Calculated properties

PBEsol on r²SCAN+rVV10 geometries run on isolated slab with 8 metal-atom layers built from bulk P21/c ZrO2 in the (011) orientation, 1 HCl adsorbed on each surface per 38 Å² cell (remark: not checked against measurements) finished: surface formation energy (mean of both faces, relative to the crystal and free HCl at 0 K) = 0.5 J/m2, E_rel w.r.t. monoclinic P21/c bulk and HCl(g) at 0 K = 135.8 meV per cation, E_ads per HCl on the clean slab (negative if exothermic) = -2.442 eV
PBEsol on r²SCAN+rVV10 geometries run on isolated slab with 5 metal-atom layers built from bulk P42/nmc Hf0.5Zr0.5O2 in the (101) orientation, Miller indices referred to a 3.6 × 3.6 × 5.2 Å cell, alternating Hf and Zr planes, 3 NH3 adsorbed per 45 Å² cell on each surface (remark: not checked against measurements; it may have no barrier to the lower form; only metastable) finished: surface formation energy (mean of both faces, relative to the crystal and free NH3 at 0 K) = 0.3 J/m2, E_rel w.r.t. monoclinic P21/c bulk and NH3(g) at 0 K = 182.8 meV per cation, E_ads per NH3 on the clean slab (negative if exothermic) = -0.888 eV
LDA on r²SCAN+rVV10 geometries run on substrate-free film with 7 layers of cations cut parallel to (010) from a theta-phase Al2O3 crystal (C2/m), Miller indices referred to a 11.8 × 2.9 × 5.6 Å cell, clean surface (remark: not checked against measurements; it may have no barrier to the lower form; only metastable) finished: surface formation energy (mean of both faces) = 2.3 J/m2, energy relative to the bulk α (corundum, R-3c) phase = 783.8 meV per cation, absolute difference in E_vac between the top and bottom surfaces = 0.00 eV
one-shot HSE06 on r²SCAN+rVV10 orbitals and geometries run on free-standing (110) slab of nonpolar orthorhombic (Pbcn) HfO2 with 4 cation layers, Miller indices referred to a 4.9 × 5.7 × 5.2 Å cell, clean surface (remark: not checked against measurements) finished: surface formation energy (mean of both faces) = 1.5 J/m2, energy above the bulk monoclinic (P21/c) polymorph = 516.2 meV per cation, polymorph energy of the bulk from which the slab was cut, measured from the monoclinic (P21/c) bulk = 65.4 meV per cation
one-shot HSE06 on r²SCAN+rVV10 orbitals and geometries run on unsupported (10-10) nanosheet of 6 cation layers taken from the wurtzite polymorph of GaN (P6_3mc), zero adsorbate coverage (remark: not checked against measurements) finished: surface formation energy (mean of both faces) = 1.8 J/m2, E_rel (ref. bulk WZ, P63mc) = 307.9 meV per cation
rev-vdW-DF2 run on trigonal Ni2Al3 in P-3m1, (10-11) face, outer planes as cut: Al/Al2/Ni/Ni at depths of 0.0/0.1/1.4/1.5 Å, axes: 4.0 × 4.0 × 4.9 Å (remark: not checked against measurements) finished: surface formation energy (at mid-range chemical potentials) = 1.6 J/m2, surface formation energy (Al-poor limit) = 1.8 J/m2, surface formation energy (Al-rich limit) = 1.4 J/m2
r²SCAN+rVV10 run on a free-standing (001) film of 7 cation layers cut from brookite (Pbca) TiO2, indexed on a 9.2 × 5.4 × 5.1 Å cell, bare (remark: not checked against measurements) finished: surface formation energy (mean of both faces) = 1.4 J/m2, absolute difference in E_vac between the top and bottom surfaces = 0.00 eV
rev-vdW-DF2 run on orthorhombic zirconium disilicide in Cmcm, (010) face, outer planes as cut: Si/Si/Zr/Si2 at depths of 0.0/1.6/2.3/4.5 Å, axes: 3.7 × 14.8 × 3.7 Å (remark: not checked against measurements) finished: surface formation energy (at mid-range chemical potentials) = 2.0 J/m2, surface formation energy (Si-poor limit) = 2.1 J/m2, surface formation energy (Si-rich limit) = 2.0 J/m2
optB88-vdW//rev-vdW-DF2 run on Al3Ta in I4/mmm, (213) surface, outer planes as cut: Al/Ta/Al/Al at depths of 0.0/0.4/0.7/1.1 Å, axes: 3.8 × 3.8 × 8.6 Å (remark: not checked against measurements) finished: surface formation energy (at mid-range chemical potentials) = 2.0 J/m2
RPBE on rescaled PBEsol geometries run on scandium trialuminide, (221) face, L12 structure, unreconstructed, vicinal to (111), second lowest-energy edge termination in PBEsol at midway chemical potentials, whose least coordinated atom is Al with 7 neighbours, with 0.33 fewer Sc atoms per period than the crystal and its terraces would have (remark: not checked against measurements) finished: surface formation energy (chemical potentials midway between the pure elements' limits) = 1.3 J/m2
RPBE//rev-vdW-DF2 run on orthorhombic platinum silicide in Pnma, (201) face, outer planes as cut: Pt/Si/Pt/Pt at depths of 0.0/0.2/0.3/1.3 Å, axes: 5.7 × 3.6 × 6.0 Å (remark: not checked against measurements) finished: surface formation energy (at mid-range chemical potentials) = 1.4 J/m2
HSE06 on r²SCAN+rVV10 geometries run on free-standing (0001) film of 4 cation layers cut from layered hexagonal (P63/mmc) AlN, Miller indices referred to a 3.3 × 3.3 × 4.1 Å cell, clean surface (remark: not checked against measurements) finished: surface formation energy (mean of both faces) = 0.9 J/m2, E_rel (ref. bulk WZ, P63mc) = 486.4 meV per cation, energy of the crystal that it was cut from relative to the bulk wurtzite (P63mc) phase = 227.8 meV per cation, absolute difference in E_vac between the top and bottom surfaces = 0.00 eV